Computed values

According to r2SCAN, La₃O₁₂SrV₄ (Pm) has a magnetization M of 0.00 μB/atom.
At the HSE06 level, lithium arsenate (Li₃AsO₄) (Pmn2₁) shows a calculated minimum vertical gap between the valence and conduction bands of 6.69 eV.
According to r2SCAN, the (101) face of Ba₂In₂NiPd₂PtTl₂ (Pm) (spin-paired calculation) has a specific surface energy of 0.73 J m⁻².
At the r2SCAN level, the (011) face of LAMOX (La₂Mo₂O₉) (P1) shows a specific surface energy of 0.59 J m⁻².
At the r2SCAN level, H₄InSn₃Zr₂ (C2) shows a density of 7.00 g/cm3, an atomisation energy per atom of 3.40 eV atom⁻¹ and a DOS(EF) of 0.351 per eV per atom.
According to r2SCAN, YScNb18V18C38 (R-3) has a mean atomic volume of 10.3 Å³ per atom.
At the r2SCAN level, LiAgAu2Ti2O6 (C2) shows a density of 7.94 g/cm3, an energy relative to competing phases of -5 meV/atom and an atomisation energy per atom of 5.17 eV atom⁻¹.
According to r2SCAN, Ni₂RuV₅ (P4̄m2) has a density of 7.85 g/cm3, an energy relative to competing phases of 40 meV/atom, an atomisation energy per atom of 5.10 eV atom⁻¹ and a DOS(EF) of 0.89 per eV per atom.
According to r2SCAN, the (010) face of BiRhSb (P2₁/c) has a specific surface energy of 0.90 J m⁻².
According to r²SCAN+rVV10, HoAlTeO6 (P312) has an electron band mass of 0.54 m0.
According to r2SCAN, the (110) face of Gd₂O₅Zr (Cmcm) (remark: about 0.5 eV less on a face of like energy) has an EA (semi-local DFT) of 1.55 eV and a semilocal IP of 5.84 eV.
According to PBEsol, ScTi5N4 (Fddd) has a bulk modulus of 198 GPa.